DFT results

(001)-oriented monoclinic HfO2 with an aminated surface of 3.8 NH2 bridges and 3.8 OH bridges per nm², reaction [C6H6N]* + MoO2Cl2 → Cl* + [C6H6N]MoO2Cl at a full inhibitor layer of aniline (bound by aniline + NH2* → C6H6N* + NH3; 3.8 per nm²), less one molecule per cell,, simulation cell cross-section 1.06 nm² by HSE06-D3(BJ)//r2SCAN+rVV10 (remark: not checked against measurements; in the adsorbed product the ligand only bridges to the surface; the slab has a lower form) -> final-state energy with products adsorbed, relative to reactants at infinite separation -1.47 eV